[r2SCAN] AgNiO₃ (R3̄, rhombohedral): mass density = 6.66 g/cc, energy above the convex hull of competing phases = 122 meV per atom, E_coh = 3.74 eV atom⁻¹, density of states at the Fermi level = 0.45 per eV per atom
[DD-r2SCANH] aluminum orthophosphate (P4₂/mnm, tetragonal): offset of the lowest direct gap above the band gap computed with DD-r²SCANH = 0.00 eV
[r2SCAN+rVV10] MoGe (Pnma, orthorhombic), no spin: mass density = 8.76 g/cc, E_coh = 5.08 eV atom⁻¹, density of states at the Fermi level = 0.219 per eV per atom
[r2SCAN+rVV10] LaFeAl (P4/nmm, tetragonal): magnetic moment per atom = 0.00 Bohr magnetons per atom